Task: estimate the TASK result for neutral nitrogen in an interstitial position (Nᵢ) in tetragonal tungsten ruthenium silicide (WRu₃Si₂) in P4/mmm, No. 123 (supercell size: 24 atoms) (remark: doubtful).
Answer: density of states within about 0.4 eV of the Fermi level 0.333 states/eV per atom

Q: What does LDA give for a neutral vacant scandium site (VSc) in tetragonal ScNi₂Zn intermetallic in P4/mmm, No. 123 (supercell size: 32 atoms)?
A: The density of states within about 0.4 eV of the Fermi level is 0.481 states/eV per atom.

Task: estimate the HSE06 result for Zr2Nb2Fe4As3P in Pm (remark: doubtful: it includes the strain energy of another functional's geometry).
Answer: energy of mixing from ZrNbFe2P2 and ZrNbFe2As2 in the Pmn21 structure 6.282 meV/atom

Q: What does GGA-PBEsol give for the (001) surface of cubic calcium platinum silicide (CaPtSi) in P2₁3, No. 198 (slab thickness = 12.6 Å)?
A: The work function is 3.8 eV.